First-principles data

low-density a-InGaZnO₄ (ρ = 5.53 g/cm³), O atom (neighbours Ga at 1.87 Å (which has 4 O), Zn at 1.95 Å (3 O), Zn at 2.05 Å (4 O), In at 2.38 Å (6 O); 3.64 Å from the defect) at an O vacancy holding one H (charge -1; as H on metal; the missing O was bonded to 1 Ga and 2 Zn; nearest metals Ga at 1.8 Å, Zn at 2.1 Å, Zn at 2.6 Å, In at 2.9 Å and Ga at 3.1 Å)
functional: HSE06 on r2SCAN geometries
remark: such values missed their lab check; a learned potential made the glass; the structure isn't a minimum in HSE06; it may ionize in a larger cell; metals trap two of the electrons, and in HSE06 such forms are almost never as stable as charge +1; includes a lasting rearrangement of the glass; the sign means little, as η is near 1
quadrupole coupling C_Q of ¹⁷O: -1.80 MHz
field-gradient asymmetry η: 0.97

a-SiO₂ surface at a coverage of 4.1 OH/nm², band of the skeletal bend at Si bonded to C and three O (mixed with the antisymmetric Si-O stretch of O bonded to C and Si; one mode per cell) at the reacting site after the step O-H* + Si(nPr)(OMe)3 → O-Si(nPr)(OMe)2* + MeOH, cell area 1.5 nm²
functional: r2SCAN+rVV10
remark: such values missed their lab check in r2SCAN+rVV10; one small patch, and a learned potential made the glass; the product may have lower forms
harmonic wavenumber: 833 cm-1

bare Ru(0001), reaction Cl* + SiH3* → SiH3Cl (ligand's removal by a reducing agent's fragment; following SiH3Cl → SiH3* + Cl*; the grafted Si is bonded to three Ru of the surface), 1.01 nm² cell
functional: RPBE//r2SCAN+rVV10
remark: not checked against measurements; other bonds change too
activation barrier (from the start of the path): 0.71 eV
reverse barrier (from the adsorbed products): 0.16 eV

Si(111):H (one H atop each top-layer Si atom) at an added H coverage of 5.2 per nm², removal of one surface atom as SiH4(g), 1.15 nm² surface cell
functional: rev-vdW-DF2//r2SCAN+rVV10
remark: not checked against measurements; a rebuilt layer, which a real surface needn't reach; an upper bound
removal energy (at the easiest site found, with any ligands taken from the surface): 2.45 eV

HfO₂(1̄11) (monoclinic, clean surface), Hf atom (in C9H17HfN2; bonded to 2 N and 5 C, and to 3 O of the surface) of the adsorbed product of the step HfCp(NMe2)3 → Hf(C5H5)(NMe2)2* + NMe2*, areal coverage of 0.76 per square nanometer
functional: r2SCAN on r2SCAN+rVV10 geometries
remark: the product may have lower forms
Bader charge of Hf (ground state): 2.41 e
Bader charge of Hf (with the core hole, counting its charge): 2.39 e
adsorbate's gain of Bader electrons with the core hole (which overstates the charge transfer): 0.38